## HfTiMo2O10 (P-1)
DFT (PBEsol) results
static permittivity: 32.4

## Rb$_6$GaBAs$_4$ (C2), on the lattice of Cs6GaBAs4
r²SCAN+D3(BJ) results
mean electron mass: 0.36 electron masses

## YNi2 (Fd-3m)
PET-OMat-S (machine-learned potential) results
lowest optical phonon at the zone centre (negative if imaginary): 122.5 cm⁻¹

## Na$_2$MnI$_6$ (Fm$\bar{3}$m)
MS1 results
largest spin moment on one atom: 3.318 μB

## Cu$_4$As$_6$N$_{12}$O (I$\bar{4}$3m), at 3 GPa
HSE06 hybrid DFT results
largest spin moment on one atom: 0.548 μB

## ordered In$_{0.5}$Al$_{0.5}$Se (I$\bar{4}$2d)
TASK results
theoretical band gap: 2.63 eV

## Cr$_2$FeGaN (P4/mmm), -1.2% biaxial strain in the (001) plane
rMS-RPBEl results
remark: doubtful
volume: 11.0 Å³ per atom

## CN (Pnnm)
HSE12s results
theoretical band gap: 5.66 eV

## Y$_3$Pd$_4$As$_4$ (Immm)
PBEsol+DMFT results
theoretical band gap: 0.00 eV

## ordered Sn$_{0.125}$Ge$_{0.875}$ (P$\bar{4}$m2)
GFN1-xTB (tight binding) results
elastic constant C44: 35.54 GPa
Poisson's ratio (Hill average): 0.309
Vickers hardness (empirical estimate): 4.539 GPa
longitudinal speed of sound in a polycrystal: 4.591 km/s
transverse speed of sound in a polycrystal: 2.413 km/s
elastic Debye temperature: 274.0 K

## Pd$_9$AuSn$_2$ (P$\bar{3}$m1)
DFT (PBEsol) results
density of states within about 0.4 eV of the Fermi level: 0.518 states/eV per atom

## Fe$_2$Rh$_3$Ge (P$\bar{3}$m1), on the lattice of Fe2Co3Ge
DFT (PBEsol) results
density of states within about 0.4 eV of the Fermi level: 0.960 states/eV per atom
spin polarisation near the Fermi level: -50.93 %
largest spin moment on one atom: 2.742 μB

## ZrMoSi (Pnma), -0.75% biaxial strain in the (001) plane
PET-OMat-S (machine-learned potential) results
volume: 16.8 Å³ per atom

## MnFe$_2$ (Fmmm)
DFT (PBEsol) results
lattice constant a: 2.760 Å
lattice constant b: 3.914 Å
lattice constant c: 11.90 Å
density: 8.610 g/cm³
mean distance to the nearest neighbour: 2.394 Å
shortest distance from Mn to its first shell of neighbours: 2.394 Å

## Cd3HgS4 (Amm2), +0.75% biaxial strain in the (010) plane
Stillinger-Weber (force field) results
volume: 27.6 Å³ per atom

## TiAgCuAl (F$\bar{4}$3m)
r2SCAN meta-GGA results
volume: 15.0 Å³ per atom

## MnSnPAs (I2$_1$2$_1$2$_1$)
HSE06 hybrid DFT results
remark: not the ground state; doubtful: the result may owe much to the strain of another method's geometry
density of states within about 0.2 eV of the Fermi level: 0.252 states/eV per atom
spin polarisation near the Fermi level: 3.21 %
largest spin moment on one atom: 4.026 μB

## Ca8Pt (Fm-3m)
DFT (PBEsol) results
shear modulus (Hill average): 10.66 GPa
Young's modulus (Hill average): 27.29 GPa
elastic constant C11: 30.27 GPa
elastic constant C12: 15.91 GPa
elastic constant C44: 13.89 GPa
Poisson's ratio (Hill average): 0.280

## LuAgS$_2$ (I4$_1$md)
DFT (PBEsol) results
energy of formation: -1.28 eV per atom

## Ti$_5$Pt$_3$ (P$\bar{4}$m2)
EAM (force field) results
lowest optical phonon at the zone centre (negative if imaginary): 60.20 cm⁻¹

## In3GaAs3Bi (P4/mmm)
DFT-LDA results
reflectance at 589 nm: 73.29 %
refractive index at 589 nm: 3.535
refractive index at 193 nm: 1.010
extinction coefficient at 193 nm: 2.227

## CrV$_2$CN$_2$ (I4/mmm)
r2SCAN meta-GGA results
remark: not the ground state; doubtful
energy of formation: -0.81 eV per atom

## NbPd$_2$Al (P4/mmm)
HSE06 hybrid DFT results
energy of formation: -0.73 eV per atom

## Ti$_2$Si$_2$O$_7$ (C2/m)
vdW-DF-cx results
net moment: 0.18 μB per atom